Simulation summary

At the DFT (LDA) level, Ge2CdBi2 (space group I4/mmm) shows a mean atomic volume of 24.6 Å³ per atom.

At the SevenNet-0 (machine-learned potential) level, ordered Hf0.5Zr0.5Mo2O8 (space group C2) (under 20 GPa pressure) shows a mean atomic volume of 11.5 Å³ per atom.

At the PET-MAD-S 1.6 (machine-learned potential) level, Hf3TiCr2Si4 (space group Amm2) (+2% uniaxial strain along [100]) shows a mean atomic volume of 15.6 Å³ per atom.

According to PET-OMat-S (machine-learned potential), Zr2PdSi2 (space group Immm) has a mean atomic volume of 17.2 Å³ per atom.